- adsorbate-free W (110) facet, surface W atom (bonded to 10 W, and to C of the adsorbate; 0.1 Å above the adsorbate-free surface's top heavy atom; one of 2 alike) beside the adsorbed product of the step CoCp(CO)2 → Co(C5H5)(CO)* + CO*, coverage 0.88 per nm²: PBEsol ΔSCF on r²SCAN+rVV10 geometries (remark: its lab check passed, but had no case like this; the product may have lower forms) binding energy of the W 4f7/2 photoemission line (zero at the Fermi level, calibrated using one measured line) 31.19 eV, W 4f7/2 binding energy shift relative to the substrate peak -0.20 eV